[PBE0-D3(BJ)/SMD//B3LYP-D4 with no outer waters] aqueous conversion of [Cu(C3H4N2)(OH)(H2O)3]⁺ (square pyramidal, doublet, ligand bound by 1 ring N, protonated at ring N) to [Cu(C3H4N2)(OH)(H2O)2]⁺ (square planar, doublet, ligand bound by 1 ring N, protonated at ring N), balanced by liquid water; ligand, in any protonation state: imidazole (remark: not checked against measurements): standard Gibbs energy difference (products − reactants) at 25 °C = -0.9 kJ mol⁻¹
[ωB97M-V//ωB97X-D3(BJ)] gaseous Ir(C2H5)F5: ground-state multiplicity = 4
[r2SCAN] ZnO, Sb_{Zn} center, charge +3, atom: Zn with 3 O at 1.90 Å, 5.4 Å from the defect: net Bader charge on Zn in the ground state = 1.23 e, shift in the QTAIM atomic charge of Zn from its value in the defect-free crystal = -0.04 e
[LDA] polar orthorhombic (Pca21) Hf0.5Zr0.5O2, stress-free, one quasi-random Hf16Zr16O64 cell, uniform polarization reversal through the tetragonal structure (remark: the same calculation in r2SCAN+rVV10 missed its lab check; real films switch at far lower fields): Ec,int from the path's maximum slope, forward direction = 14.8 MV/cm, theoretical intrinsic coercivity from the steepest slope of the polarization-reversal path, backward = 14.7 MV/cm
[rev-vdW-DF2] the reaction Mo((CH3)3CN)2* → Mo((CH3)3CN)* + (CH3)3CN* on Mo(111): length of the breaking Mo-N bond in the transition state = 3.26 Å, ν_imag of the transition state (magnitude, slab frozen) = 61 cm-1, q_Bader(ads) at the TS = -1.59 e, ZPE correction to the forward barrier = -0.05 eV
[r2SCAN] Ru, Ag_{Ru} center (remark: the same calculation in PBEsol missed its lab check): lowest eigenvalue of the elastic dipole tensor (positive for lattice expansion) = 5.5 eV, second-largest principal component of the elastic dipole tensor (positive if the defect expands the lattice) = 5.5 eV, highest principal component of the elastic dipole tensor, P_max (positive for expansion of the host) = 8.2 eV
[HSE06] wurtzite AlN with Zn on 8.33% of the cation sites and Sn on 8.33% of the cation sites, stress-free, one quasi-random Al40Zn4Sn4N48 cell: stiffened longitudinal acoustic velocity along c = 9.76 km/s
[HSE06+D3(BJ)//r2SCAN+rVV10] a single Ru adatom on bare bixbyite In2O3(111), including any reaction with the surface (remark: the same calculation in r2SCAN+rVV10 missed its lab check; it reacts with the surface, and a lower structure may well be missing): atomic binding energy to the surface, referenced to the atom in vacuum (positive if bound) = 3.41 eV
[transition-state theory on r2SCAN+rVV10] AlN(0001), with NH2 on three in four of the top Al atoms and NH3 on the rest, carrying the product of N-H* + MoOCl4 → N-MoOCl3* + HCl, reaction MoOCl3* + H2 → MoHOCl2* + HCl, 1.00 nm² cell, gas at 10 Pa (remark: not checked against measurements; the polar slab has an unscreened field; the precursor's own reaction is doubtful; the reference surface relaxed to a lower form): decadic logarithm of the rate constant for release of the gaseous product from the surface in s⁻¹ at 250 °C = 10.1, log10 of the reactive uptake coefficient at 250 °C = -13.0
[rev-vdW-DF2] reaction Mo((CH3)3CN)N* → MoN* + (CH3)3CN* on Mo/N-terminated β-Mo2N(001): length of the breaking Mo-N bond in the transition state = 2.56 Å, ν_imag of the transition state (magnitude, slab frozen) = 62 cm-1, q_Bader(ads) at the TS = -1.21 e, ZPE correction to the forward barrier = -0.03 eV
[scalar-relativistic LDA] isolated neutral Sn–Hg diatomic system, lowest electronic state found, relative to the separated-atom limit (remark: not checked against measurements): potential energy of interaction with the atoms 1.5 Å apart = 37.60 eV, potential energy of interaction with the atoms 1.6 Å apart = 24.00 eV, potential energy of interaction with the atoms 1.8 Å apart = 9.304 eV, potential energy of interaction with the atoms 2 Å apart = 3.011 eV, potential energy of interaction with the atoms 2.2 Å apart = 0.385 eV, potential energy of interaction with the atoms 2.4 Å apart = -0.619 eV
[r2SCAN] 4H-SiC, Pt_{Si} center, at a hexagonal (h) Si lattice site, total spin moment 3 μB in the -1 charge state and 2 μB in the -2 charge state (remark: such barriers missed their lab check, and real ones can be far lower): classical electron capture barrier at charge -1 from the configuration coordinate diagram = 0.00 eV, activation barrier for capture of an electron at charge -1, Marcus model = 0.00 eV
[harmonic transition-state theory on rev-vdW-DF2] NiSi(010) surface step SiF3I(ad) → SiF3(ad) + I(ad) (Ni/Si-terminated, cell edges b < a < c) (remark: this method missed its lab check on barriers): log10 of the rate constant of the forward reaction in s⁻¹ at 200 °C = 9.5, log10 of the rate constant of the forward reaction in s⁻¹ at 300 °C = 10.0, log10 of the rate constant of the forward reaction in s⁻¹ at 400 °C = 10.3, log10 kb (s⁻¹ per site, unit coverages) at 300 °C = -1.2, log10 of the reactive sticking coefficient at 300 °C = -3.0
[r2SCAN] Si (space group Fd-3m, #227), (111) cleavage through a layer of substitutional Ge on Si sites, Ge coverage 1.95 atoms nm⁻² or 1 per 4 primitive 1×1 cells, no net cell charge, cleavage through a 2.36 Å interlayer gap: traction at a rigid opening displacement of 0.25 Å = 16.8 GPa, traction at a rigid opening displacement of 0.45 Å = 21.2 GPa, traction at a rigid opening displacement of 0.6 Å = 21.9 GPa, traction at a rigid opening displacement of 0.65 Å = 21.8 GPa, traction at a rigid opening displacement of 0.9 Å = 20.2 GPa, traction at a rigid opening displacement of 1.4 Å = 13.5 GPa
[harmonic transition-state theory on r2SCAN+rVV10//rev-vdW-DF2] cleavage of CH2CCH2* into CH2C* and CH2* on IrSi(011) terminated by Si (axis convention b < a < c) (remark: the same calculation in rev-vdW-DF2 missed its lab check on barriers): log10 of the rate constant of the forward reaction in s⁻¹ at 200 °C = 0.6, log10 of the rate constant of the forward reaction in s⁻¹ at 300 °C = 2.8, log10 of the rate constant of the forward reaction in s⁻¹ at 400 °C = 4.3, log10 kb (s⁻¹ per site, unit coverages) at 300 °C = 6.5, log10 of the reactive sticking coefficient at 300 °C = 0.0
[PBEsol] wurtzite GaN doped with 33.3% Y on the cation sites, (0001) film, +3% biaxial strain, one Ga32Y16N48 SQS, single-domain (remark: the same calculation in r2SCAN+rVV10 missed its lab check): effective d33 of a film clamped by its substrate, along the film normal = 12.72 pm/V
[r2SCAN+rVV10] Pbca Hf0.5Zr0.5O2 with 6.25% Al cation-site substitution, 1.56% compensating O-site vacancies and 1.56% uncompensated O-site vacancies, fully relaxed Hf15Zr15Al2O62 supercell, one special quasi-random structure (remark: not checked against measurements): energy above the polar orthorhombic phase (Pca2_1) = 7.3 meV per formula unit
[optB88-vdW//rev-vdW-DF2] MoOBr3(a) → MoBr3(a) + O(a) on the Si-terminated (112) face of the tetragonal polymorph of MoSi2 (remark: the same calculation in rev-vdW-DF2 missed its lab check; the saddle has no imaginary mode on a rigid slab; the saddle is mainly another motion than the bond's breaking; further bonds break past the saddle): forward barrier Ea,fwd, referenced to the adsorbed reactant = 0.14 eV
[ωB97M-V//r2SCAN+rVV10] alpha-cristobalite SiO2 (101) surface, single silanol coverage 4.9 /nm², reaction Hf-O-H* + AlMe3 → Hf-O-AlMe2* + CH4 (next cycle's ligand exchange; following O-H* + HfCl4 → O-HfCl3* + HCl and then O-HfCl3* + H2O → O-HfCl2(OH)* + HCl and then O-HfCl2(OH)* + H2O → O-HfCl(OH)2* + HCl and then O-HfCl(OH)2* + H2O → O-Hf(OH)3* + HCl; the grafted Hf is bonded to one O and one OH of the surface), 1.63 nm² surface cell (remark: r2SCAN+rVV10 missed its lab check on barriers): energy barrier measured from the adsorbed state = 0.78 eV, energy of the transition state above the separated reactants = -0.79 eV, ΔE‡_rev (adsorbed products) = 1.52 eV, effective energy barrier including the desorption step (largest climb from any state to any later state) = 0.78 eV
[optB86b-vdW] bilayer of GaSe-type In2SSe (Se-In-In-S from the bottom) on InSe sliding from AbbA BccB to AbbA CaaC stacking, stacking listed bottom to top, anions in uppercase, layers strained to a common in-plane lattice constant (remark: not checked against measurements): lattice parameter = 3.982 Å, electrostatic potential step change (top − bottom, in vacuum) = 27.5 mV, magnitude of ΔP_2D/2 on switching (out-of-plane dipole per unit area) = 0.122 pC/m
[optB88-vdW//rev-vdW-DF2] splitting of Rh(CH2CHCH2)2(CH2CHCH)* into co-products Rh(CH2CHCH2)2* and CH2CHCH* on the (111) face of rhodium (remark: the same calculation in rev-vdW-DF2 missed its lab check; the saddle has no imaginary mode on a rigid slab): forward barrier Ea,fwd, referenced to the adsorbed reactant = 0.17 eV
[r2SCAN] amorphous GaZnO_x (Ga/Zn = 2/1), Ga atom (neighbours O at 1.83, 1.86 and 1.87 Å; nearest metal Zn at 2.64 Å; 4.53 Å from the defect) with the most spin in its sphere at an O vacancy holding one H (charge 0; as H on metal; the missing O was bonded to 2 Ga and 1 Zn; nearest metals Ga at 1.9 Å, Ga at 2.0 Å, Zn at 2.1 Å, Ga at 2.6 Å and Zn at 3.1 Å) (remark: not checked against measurements; a learned potential made the glass; this method's Ga and In couplings were 30 to 70% too small in two measured radicals; the isotropic part lacks core polarization; this form is never the stable one in HSE06): ⁶⁹Ga Fermi-contact hyperfine constant = 2154 MHz, principal value of A(⁶⁹Ga) with the smallest magnitude = 2083 MHz, principal value of A(⁶⁹Ga) with the second-largest magnitude = 2085 MHz, largest-magnitude principal component of the gallium-69 hyperfine interaction = 2295 MHz
[HSE06] F dopant at the O site of amorphous In-Zn-O with cation ratio In:Zn = 1:2, first shell of the O site before the defect is introduced: Zn at 1.88 Å, In at 2.03 and 2.05 Å (remark: a learned potential made the glass; not checked against measurements; one site in one model): energy change on filling the oxygen vacancy from ½F2 (charge 0 before and +1 after, Fermi level at the conduction band edge, negative if favourable) = -3.69 eV, energy change on filling the oxygen vacancy from ½F2 (charge +2 before and +1 after, Fermi level at the conduction band edge, negative if favourable) = -4.74 eV
[PBEsol] GaAs, Cu_{i} center, net charge +1 e (remark: rough, as an atom is too loosely held to be harmonic; rough, as it relaxed to another structure than r2SCAN's; that move may be an artifact of one k-point): Cu–As bond-stretching stiffness for each of the 4 As atoms closest to Cu = 2.1 eV/Å², Cu–Ga bond-stretching stiffness for each of the 6 Ga atoms closest to Cu = 0.7 eV/Å²
[PBE0-D3(BJ)/SMD//B3LYP-D4] aqueous Ga(OH)F(H2O)-OGa(OH)2(H2O) + HF2⁻ reaction (Ga–O cleavage, Ga2O3 cluster model), 3 additional explicit H₂O, etchant at 1 mol L⁻¹, path starting with binding of the new group at the metal center (remark: this method missed its lab check; includes the metal's uptake of water; the metal may hold too few waters; forms with a further bridge, which can be much lower, were left out): free energy of the product complex with respect to the isolated reactants at 25 °C = -25.3 kJ mol⁻¹
[r2SCAN] RuSi (space group Pm-3m), S trapped at a vacancy of Si, S next to 8 Ru and 5 Si: minimum S-Ru distance = 2.40 Å, minimum S-Si distance = 2.78 Å, S–vacancy distance (vacancy on the nearest ideal Si site) = 0.21 Å
[r2SCAN] InP (space group F-43m, #216), uniaxial strain ⊥ (110), zero transverse strain: interatomic distance of the most elongated In-P neighbor pair at 15% strain in tension = 2.777 Å, interatomic distance of the most elongated In-P neighbor pair at 18% strain in tension = 2.833 Å, interatomic distance of the most elongated In-P neighbor pair at 21% strain in tension = 2.889 Å, interatomic distance of the most elongated In-P neighbor pair at 24% strain in tension = 2.950 Å, interatomic distance of the most elongated In-P neighbor pair at 27% strain in tension = 3.011 Å, interatomic distance of the most elongated In-P neighbor pair at 30% strain in tension = 3.074 Å
[LAK] Pt3Ga (space group I4/mcm, #140), at the r2SCAN equilibrium geometry (remark: the lattice has imaginary phonons at 295 K in one or more functionals): G/A (ballistic) across (001) = 0.507 ×10¹⁵ S/m², G/A (ballistic) across (100) = 0.583 ×10¹⁵ S/m², G/A (ballistic) across (110) = 0.602 ×10¹⁵ S/m², G/A (ballistic) across (101) = 0.582 ×10¹⁵ S/m², G/A (ballistic) across (111) = 0.591 ×10¹⁵ S/m²
[r2SCAN] TiSi2 (space group Fddd), cleavage on the (101) plane, C54 structure, axes b < a < c, cut between atomic planes 1.03 Å apart, with Si outermost on both sides: traction at a rigid opening displacement of 0.15 Å = 15.2 GPa, traction at a rigid opening displacement of 0.3 Å = 24.9 GPa, traction at a rigid opening displacement of 0.45 Å = 30.1 GPa, traction at a rigid opening displacement of 0.6 Å = 31.8 GPa, traction at a rigid opening displacement of 0.8 Å = 30.4 GPa, traction at a rigid opening displacement of 1.05 Å = 25.2 GPa
[r2SCAN+rVV10] slab of Si0.5Ge0.5(100)-(2×1) with each dimer atom's dangling bond saturated by one H and a further 19.6 O atoms adsorbed per nm², 1.23 nm² surface cell (remark: a rebuilt layer, which a real surface needn't reach; one random arrangement of the alloy): ⟨Q_Bader⟩ for added O bound to 2 Si, the highest of which is more than 0.6 Å above it = -1.69 e, mean bond length d_O–Si of an added O atom bound to 2 Si with at least one of them over 0.6 Å higher than itself = 1.626 Å
[TASK] interstitial H near the interface of Si3N4 on the polar faces of GaN, 0.9 Å into the amorphous Si3N4 from interface 2, the N face, (000-1), of GaN against Si3N4, bonded to 1 N at charge +1, bonded to 1 Si at charge -1 (remark: one site in one model; one charge is only metastable; the same calculation in HSE06 missed its lab check): thermodynamic charge transition level ε(+1/0) referenced to the GaN valence band maximum = 4.59 eV
[scalar-relativistic ωB97M-V] isolated neutral Sn–Ta diatomic system, lowest electronic state found, relative to the separated-atom limit (remark: not checked against measurements): potential energy of interaction with the atoms 0.4 Å apart = 8075.4 eV, potential energy of interaction with the atoms 0.45 Å apart = 5562.1 eV, potential energy of interaction with the atoms 0.5 Å apart = 3945.6 eV, potential energy of interaction with the atoms 0.6 Å apart = 2142.3 eV, potential energy of interaction with the atoms 0.7 Å apart = 1226.4 eV, potential energy of interaction with the atoms 0.8 Å apart = 720.6 eV